First-principles data

triclinic C11H10F2O2 [P-1]; r2SCAN+rVV10 shifted to the HSE06 gap; index of refraction at 48° to the a-axis for a wavelength of 589 nm 1.53; n (λ = 589 nm, E at 34° to b) 1.81; index of refraction at 42° to the a-axis for a wavelength of 589 nm 2.30
rhombohedral Pb3CdSe4 [R-3m]; r2SCAN shifted to the HSE06 gap + spin-orbit coupling; real part of the refractive index at 589 nm with the electric field perpendicular to c 4.80; refractive index n in the crystallographic c direction at λ = 589 nm 5.02
Ba4HfO6 [R-3c]; r2SCAN shifted to the HSE06 gap; real part of the refractive index at 589 nm with the electric field perpendicular to c 1.99; refractive index n in the crystallographic c direction at λ = 589 nm 2.02
tetragonal CsRbGeCl4 [I4mm]; r2SCAN+rVV10 shifted to the HSE06 gap; real part of the refractive index at 589 nm with the electric field perpendicular to c 2.61; refractive index n in the crystallographic c direction at λ = 589 nm 1.89